{"formula": "C_O-F complex near the a-Al2O3/a-InGaZnO4 interface", "case": "2.8 Å into the a-InGaZnO4 from interface 1", "xc": "DFT-HSE06", "remark": "one site in one model; includes a wider rearrangement of the stack; an unsure charge correction; this method missed its lab check", "transition level above valence band of amorphous InGaZnO4 (+4/+3) [eV]": 1.19}